{"compound": "TiSi2 (titanium disilicide)", "space_group": "Cmcm", "system": "substitutional Al impurity at the Si site (AlSi), 4c Si position, closest atom Si at 2.38 Å", "method": "r2SCAN meta-GGA", "remark": "not checked against measurements", "ΔEf relative to the most stable Al site (Ti-rich limit set by E_f = 0 for a native defect) [eV]": 0.14, "ΔEf relative to the most stable Al site (Si-rich limit set by E_f = 0 for a native defect) [eV]": 0.14, "E_f − E_f,min for Al sites at mid-range chemical potentials [eV]": 0.14}
{"compound": "a-InGaZnO4 (cooling rate 3 K/ps)", "system": "Ga atom (bonded to 4 O; 2.71 Å from the defect) at interstitial H (charge -1; as H on metal; nearest metals In at 1.9 Å, In at 2.0 Å, Ga at 2.7 Å, Ga at 2.8 Å and Zn at 3.0 Å)", "method": "HSE06 on r2SCAN geometries", "remark": "such values missed their lab check; a learned potential made the glass; usually not the lowest form at this charge", "⁷¹Ga QCC (C_Q) [MHz]": -8.5}
{"compound": "aqueous cleavage of the Si-O bond of SiF3-OB(OH)3⁻ (a cluster model of borosilicate glass) by acid hydrolysis with H3O⁺", "system": "1 M etchant, 3 more waters treated explicitly, associative channel", "method": "ωB97M-V/SMD//B3LYP-D4", "remark": "this method missed its lab check", "electronic energy of the third intermediate (an adduct) with respect to the isolated reactants [kJ mol⁻¹]": -79.6, "electronic energy ΔE of transition state 4 (Si–O bond rupture) referenced to the free reactants [kJ mol⁻¹]": -64.5, "ΔE_elec of the product complex vs. separated reactants [kJ mol⁻¹]": -78.2}
{"compound": "surface decomposition of CH3CHCH* to CH2CHCH* + H* on the Si termination of tetragonal-phase MoSi2(112)", "method": "r2SCAN+rVV10//rev-vdW-DF2", "remark": "the same calculation in rev-vdW-DF2 missed its lab check", "reaction barrier measured from the adsorbed reactant [eV]": 0.67}
{"compound": "SnS2 (top)/H-MoTe2 (bottom) bilayer with antiparallel alignment and AbA AcB stacking", "system": "stacking listed bottom to top, anions in uppercase, layers strained to a common in-plane lattice constant", "method": "optB86b-vdW", "remark": "not checked against measurements; rough, as the gap is nearly or fully closed", "potential step ΔV (upper minus lower vacuum) [mV]": -201.9}
{"compound": "an adlayer of Me-amd on Al/Sc-terminated Al3Sc(111)", "system": "1.16 nm² cell, Me-amd: N,N'-dimethylacetamidinate", "method": "rev-vdW-DF2", "remark": "not checked against measurements", "Ē_f per adsorbate (θ = 0.9 nm⁻², zero of energy: CH4(g), NH3(g), H2(g)) [eV]": 2.73, "Ē_f per adsorbate (θ = 1.7 nm⁻², zero of energy: CH4(g), NH3(g), H2(g)) [eV]": 2.70, "Ē_f per adsorbate (θ = 2.6 nm⁻², zero of energy: CH4(g), NH3(g), H2(g)) [eV]": 2.75, "Ē_f per adsorbate (θ = 3.4 nm⁻², zero of energy: CH4(g), NH3(g), H2(g)) [eV]": 3.10}
{"compound": "solution equilibrium H2S ⇄ HS⁻ + H⁺ (solvent: water)", "system": "ligand, in any protonation state: sulfide", "method": "DLPNO-CCSD(T)/CBS//B3LYP-D4 plus ωB97M-V/SMD solvation with no outer waters and a literature proton hydration energy", "remark": "the same calculation in ωB97M-V/SMD missed its lab check; the method's mean absolute error on like measurements is 3.2 log units", "dissociation constant (pKa, 25 °C)": 15.1}
{"compound": "β-silicon nitride", "system": "C-Al pair (CN–AlSi), charge +1, spin 1/2, on the N site with 3 Si at a mean 1.73 Å, about C1 symmetry, nucleus: Si with 3 N at 1.71 to 1.73 Å and 1 C at 1.93 Å, 1.93 Å from the atom with the most spin, the lower in isotropic coupling's size of 2 such", "method": "DD-PBE0 on HSE06 geometries", "remark": "the isotropic part lacks core polarization", "²⁹Si isotropic hf coupling (Axx + Ayy + Azz)/3 [MHz]": 7.25, "²⁹Si dipolar hyperfine coupling T (A∥ = a_iso + 2T) [MHz]": -2.42}
{"compound": "one adsorbed W atom on an Ir(111) substrate", "method": "transition-state theory on RPBE with r2SCAN+rVV10's prefactor", "remark": "the same calculation in r2SCAN+rVV10 missed its lab check on barriers", "rate constant k_hop(25 °C) per path, easiest direction [s⁻¹]": 30, "rate constant k_hop(100 °C) per path, easiest direction [s⁻¹]": 4800, "rate constant k_hop(250 °C) per path, easiest direction [s⁻¹]": 1.6e+06, "rate constant k_hop(400 °C) per path, easiest direction [s⁻¹]": 4e+07}
{"compound": "gaseous Si(tBu)Cl3", "system": "name: (tert-butyl)trichlorosilane", "method": "ωB97X-D3(BJ)", "q_Hirshfeld(Si) [e]": 0.35, "net charge on the tert-butyl ligand from Hirshfeld population analysis [e]": -0.03, "partial charge per Cl atom (Hirshfeld) [e]": -0.11}
{"compound": "wurtzite AlN alloyed with B at 25% of cation sites, with B filling contiguous (0001) planes in turn", "system": "no external stress, supercell composition Al36B12N48", "method": "DFT (PBEsol)", "remark": "not checked against measurements", "a-axis lattice constant [Å]": 3.100, "c-axis length [Å]": 4.732}
{"compound": "first transition state in the aqueous cleavage of the Si-Si bond of SiH2(OH)-SiH3 (a cluster model of silicon) by OH⁻", "system": "3 further explicit waters, etchant at 1 mol/L, associative path; at this point: Si-O forms", "method": "ωB97M-V/SMD//B3LYP-D4", "WBI(Si–Si_leaving)": 0.96, "intrinsic atomic orbital partial charge on the central silicon atom [e]": 0.88, "charge of the departing Si atom in the intrinsic atomic orbital basis [e]": 0.34, "Wiberg index for the partially formed Si-O bond": 0.10}